Computed values

InGaZnO₄ quenched into the amorphous state at 3 K ps⁻¹, O vacancy holding one H (charge 0; as H on metal; the missing O was bonded to 2 In, 1 Ga and 1 Zn; nearest metals In at 1.6 Å, Ga at 2.3 Å, Zn at 2.3 Å, In at 2.4 Å and Ga at 3.4 Å) by HSE06 on r2SCAN geometries (remark: not checked against measurements; a learned potential made the glass; it may ionize in a larger cell; this form is never the stable one in HSE06) → RMS field spread σ_B of the whole In, Ga and H EPR hyperfine pattern about its center of gravity 765.1 mT, standard deviation σ of the entire In, Ga and H hyperfine pattern in ESR after removing the nucleus with the largest contribution 11.4 mT, spin participation ratio (as a fraction of a cell of about 170 atoms) 0.020